Computed values

* CLaNTh (P4/nmm): DFT (r2SCAN) B$_0$ 129 GPa
* O$_{12}$Pt$_2$Ru$_3$Zn (Cmm2): DFT (r2SCAN) B$_0$ 240 GPa
* CsS$_3$Se$_3$ (P-1): r²SCAN+rVV10 B$_0$ 12 GPa
* Ir$_2$KO$_4$ (P2$_1$/m): DFT (r2SCAN) B$_0$ 84 GPa
* Al$_4$GeP$_3$ (P-43m): DFT (r2SCAN) B$_0$ 80 GPa
* β-O$_5$V$_2$ (P2$_1$/m): r²SCAN+U+rVV10 B$_0$ 66 GPa [expt.: O5V2 (Pmmn): bulk modulus = 50 GPa]
* BiO$_4$V (P2$_1$/m): DFT (r2SCAN) B$_0$ 36 GPa [expt.: BiO4V (C2/c): bulk modulus = 150 GPa]
* Lu2Al2S2F7 (I4/mmm): DFT (r2SCAN) B$_0$ 104 GPa
* CrO$_8$Ta$_2$ (Pnma): DFT (r2SCAN) B$_0$ 143 GPa
* TiCuGe (P-62m): DFT (r2SCAN) B$_0$ 140 GPa
* V2Mo2O11 (Pmn21): DFT (r2SCAN) B$_0$ 85 GPa
* X2-Sc2SiO5 (C2/c): DFT (r2SCAN) B$_0$ 134 GPa